DFT (LDA) run on Ca2Sn4Se3S3 in #10 finished: formation energy = -0.98 eV/atom
DFT (LDA) run on Y4Au2ZnGa in #166 (remark: doubtful: it includes the strain energy of another functional's geometry) finished: formation energy = -0.68 eV/atom
DFT-PBEsol run on Ag6SbPSe6 in #146 finished: formation energy = -0.06 eV/atom
DFT-PBEsol run on PdHgCu3 in #15 finished: formation energy = -0.03 eV/atom
DFT-PBEsol run on FeAlGe in #107 finished: formation energy = -0.23 eV/atom
DFT-PBEsol run on MnRh2S4 in #227 finished: formation energy = -0.58 eV/atom
MACE-MPA-0 (machine-learned potential) run on Ba2LuBiO6 in Fm-3m finished: formation energy = -2.61 eV/atom
revTPSS run on Mg3Ga3Si2SbO14 in #150 (remark: doubtful: it includes the strain energy of another functional's geometry) finished: formation energy = -2.27 eV/atom